Computed values

dried amorphous SiO2 surface with strained, exposed Si and a free OH density of 1.4 nm⁻², surface O atom (bonded to Si, and to Zr of the adsorbate; 0.4 Å below the adsorbate-free surface's top heavy atom) beside reacted Zr(NEtMe)4 (split into C9H24N3Zr (on O and Si) and C3H8N (on Si)), areal coverage of 0.69 per square nanometer
functional: r2SCAN+rVV10
remark: one small patch, and a learned potential made the glass; the surface is metastable, as it has a lower form; other products may be lower
O–Si bond length: 1.60 Å
r(O_surf–Zr_ads): 2.05 Å